DFT results

Compound & Space group & System & Theory & Remark & Formation energy E_f [eV] \\
\hline
Pt2CuZn & P4/mmm, tetragonal & neutral Zn-on-Pt antisite (Zn_{Pt}), 32-atom cell, from the pure elements & rSCAN & doubtful: it includes the strain energy of another functional's geometry & -0.15 \\
Ca3La2 & R-3m, rhombohedral & neutral La-on-Ca antisite (La_{Ca}) (next to 12 Ca), 35-atom cell, Ca-rich & OFR2 & doubtful: it includes the strain energy of another functional's geometry & 0.37 \\
Pd3Cu5 & Cmmm, orthorhombic & neutral vacancy on the Pd sublattice (V_{Pd}) (next to 10 Cu and 2 Pd), 32-atom cell, Cu-rich & vdW-DF3-opt2 & doubtful: it includes the strain energy of another functional's geometry & 1.27 \\
NaCl-type scandium phosphide & - & neutral vacancy on the P sublattice (V_{P}), 32-atom cell, P-rich & HSE06 & doubtful: it includes the strain energy of another functional's geometry & 3.15 \\